DFT results

β-MgMoO4, point defect P_O (site 1 of 5), on 1 of 32 sublattice sites; r2SCAN meta-GGA; substitution energy 7.58 eV
chalcostibite CuSbS2 in Pnma, Au substituting for Sb, 1 in 8; r2SCAN meta-GGA (remark: doubtful); substitution energy 1.15 eV
wurtzite-stannite Cu2ZnGeS4 in Pmn2_1, point defect Bi_S (site 1 of 3), on 1 of 16 sublattice sites; MACE-MPA-0 (machine-learned potential); substitution energy 1.98 eV
α-TiAu, point defect Ge_Au, on 1 of 16 sublattice sites; PET-OMat-S (machine-learned potential); substitution energy 0.36 eV
Hf3AlN in Cmcm, point defect Se_N, on 1 of 6 sublattice sites; r2SCAN meta-GGA (remark: doubtful); substitution energy 3.17 eV
ZrV2O7 in Pa-3, Fe substituting for Zr, 1 in 4; r2SCAN+rVV10; substitution energy 8.31 eV
Sr6In2NF in Fm-3m, point defect Sn_In, on 1 of 8 sublattice sites; PET-OMat-S (machine-learned potential); substitution energy -0.93 eV
SnGeSi4 in Pm, point defect B_Si (site 4 of 8), on 1 of 16 sublattice sites; HSE06 hybrid DFT (remark: doubtful: it includes the strain energy of another functional's geometry); substitution energy 1.00 eV